Calculations on a La atom occupying a Zn lattice site in ZnInGaO₄ [R3m] (ordered model, charge +1, no free-carrier scattering, 1e20 defects/cm³) with r²SCAN + T-matrix and Boltzmann transport (remark: this method missed its lab check on dopants that give free carriers; the real, disordered material conducts heat much less well) yield a mean phonon-defect scattering rate τ⁻¹ at 1.5 THz from the mass perturbation VM alone of 1.1 ns⁻¹.